triclinic Hg7Cd16RhSe16S8 (P1); r2SCAN+rVV10; maximum on-site magnetic moment 1.62 μ_B; μ_0M_s 0.00 T; ferromagnetic stabilization energy relative to the lowest competing magnetic order -7 meV per magnetic atom
orthorhombic FeNi5Al2 (Cmmm); r²SCAN; volume 11 A^3/atom
rhombohedral Ba2PtCu (R3m); r²SCAN; B0 20 GPa
δ′-LiAl3 (Pm-3m), (111) surface; r²SCAN; surface energy σ 0.8 J m⁻²
cubic HfRh3B (Pm-3m), (110) facet; r2SCAN+rVV10; vacuum work function 4.1 eV
rhombohedral CaBi2Se4 (R-3m); HSE06; calculated bandgap 1.3 eV
jacutingaite (HgPt2Se3); r2SCAN+rVV10; crystal density 10.92 g/cm3; E_compound − E_competing phases -54 meV atom⁻¹; cohesive energy per atom 3.94 eV/atom; density of states at the Fermi level 0.11 per eV per atom; vs expt.: density 10.9 g/cm³ (jacutingaite, synthetic)
tetragonal Pr2VO4(AsO4) (I-4m2); HSE06 (remark: without spin-orbit coupling); smallest vertical energy difference, up to 5 eV, between the electron band and the next band near the conduction band edge in HSE06 0.38 eV
rhombohedral MgCN2 (R-3m); r2SCAN+rVV10; volume 11 A^3/atom
triclinic Sn8Ge15VO48 (P1); r²SCAN; B0 78 GPa
tetragonal Hf2Bi (I4/mmm), (001) facet, slab: large; BEEF-vdW, on RPBE's structures (remark: relaxed again to a volume 8% larger than its try's); BEEF-vdW hydrogen adsorption energy E_ads 0.07 eV; BEEF-vdW chlorine adsorption energy E_ads -2.05 eV; BEEF-vdW adsorption energy difference (H minus Cl) 2.12 eV
monoclinic Cs4AuCl (P2/m); r2SCAN+rVV10; crystal density 3.29 g/cm3; E_compound − E_competing phases 60 meV atom⁻¹; cohesive energy per atom 2.21 eV/atom; density of states at the Fermi level 0.60 per eV per atom